According to DFT-PBEsol, a (110) thin film of Sc₄SrZn₅ (about 7 Å thick (on the ordered crystal's own axes)) has a lattice constant a of 4.788 Å, a lattice constant b of 17.03 Å, a mean distance to the nearest neighbour of 2.842 Å and a height between the outermost atoms of 6.150 Å.
According to DFT-r2SCAN, the Al_Sn defect in Sn₂TiV₅ (P4̄m2, no. 115) (1 in 8) has a substitution energy of -0.1 eV.
At the DFT-HSE06 level, the Se_Cl defect in Cl₆InNa₃ (R3̄, no. 148) (1 in 18) shows a substitution energy of 2.7 eV.
According to MACE-MPA-0 (machine-learned potential), Ge₄Ir₂Ni(001) (C2/m, no. 12) (11.1 Å film) has a surface energy of 1.2 J/m².
According to DFT-PBEsol, Mo₅N₈Ta₂W (P3m1, no. 156) has a density of states within about 0.4 eV of the Fermi level of 0.358 states/eV per atom, a shear modulus (Hill average) of 234.0 GPa, a Young's modulus (Hill average) of 581.9 GPa, an elastic constant C11 of 651.0 GPa, an elastic constant C12 of 218.6 GPa and an elastic constant C13 of 218.0 GPa.
At the PBEsol+D3 level, CdO₅Sr₄ (C2/m, no. 12) (remark: doubtful: it includes the strain energy of another functional's geometry) shows a formation energy of -2.7 eV per atom.
According to SevenNet-0 (machine-learned potential), LaO₃ (Cmcm, no. 63) has a shear modulus (Hill average) of 25.44 GPa, a Young's modulus (Hill average) of 68.84 GPa, a Poisson's ratio (Hill average) of 0.353, a longitudinal speed of sound in a polycrystal of 4.376 km/s, a transverse speed of sound in a polycrystal of 2.087 km/s and an elastic Debye temperature of 295.1 K.
According to vdW-DF2, AlBa₂Zn₂(010) (C2/m, no. 12) (9.9 Å film) has a work function of 3.0 eV.
At the GW (G0W0@PBEsol) level, CdS₃Zn₂ (R3m, no. 160) shows a theoretical widest gap near the Fermi level of 2.488 eV and a theoretical gap between filled and empty levels of 2.488 eV.
According to DFT-r2SCAN, Cd₄S₄SeSn(112̄0) (R3m, no. 160) (7.8 Å film) has a theoretical smallest direct gap of 0.835 eV.
According to DFT-HSE06, BiO₆SbSr₂ (R3, no. 146) (remark: doubtful: the cell and its end members may not have kept one structure) has an energy of mixing from SrBiO3 and SrSbO3 in the R3 structure of -149.7 meV/atom.
At the DFT-HSE06 level, B₂Co₅Ni (C2, no. 5) (remark: doubtful: it includes the strain energy of another functional's geometry) shows a formation energy of -0.1 eV per atom.